Calculated properties

a-GaZnO (Ga:Zn = 2:1), Zn atom (bonded to 4 O at 1.89 to 2.25 Å), defect-free, quenched sample 7; r2SCAN with semicore states (remark: such values missed their lab check; a learned potential made the glass); zinc-67 quadrupolar coupling C_Q 43.3 MHz
tellurium-doped 2H-WS2 (P63/mmc) at a doping concentration of 2.3×10²¹ cm⁻³ (6.25% of S sites), bulk layered crystal, periodic array of neutral dopants, at the undoped r2SCAN+rVV10 lattice, no spin-orbit coupling; LAK on r2SCAN+rVV10 geometries (remark: not checked against measurements); energy of the conduction-band valley at fractional position 0.25 along the K→H line relative to the conduction-band minimum, undoped host 0.162 eV; doping-induced change in the energy of the conduction valley at 0.25 of the way along K→H relative to the CBM 0.161 eV
alpha-quartz GeO2 (space group P3121), Ca migration by the interstitial mechanism, path: the lowest for long-range travel along one line, charge +2; HSE06 (remark: not checked against measurements); Em 0.21 eV; activation volume for migration (positive when the barrier increases with pressure) 1.7 Å³; biaxial strain sensitivity of the activation energy for migration, (001) plane, tension positive -20 meV/%; minimum strain derivative of the migration barrier over orientations, uniaxial stress along [100] (tensile strain positive) -60 meV/%; largest (most positive) strain coefficient of the migration energy among orientations, under uniaxial tension along [100] 23 meV/%
AlN (P63mc) with Se on 1.39% of the N sites (6.7×10²⁰ cm⁻³), periodic array of neutral dopants, at the undoped r2SCAN lattice, site symmetry m, no spin-orbit coupling; r²SCAN (remark: not checked against measurements); percentage contribution of selenium to the conduction band minimum (CBM) 0.5 %; CB edge exchange splitting (minority spin minus majority spin) -0.138 eV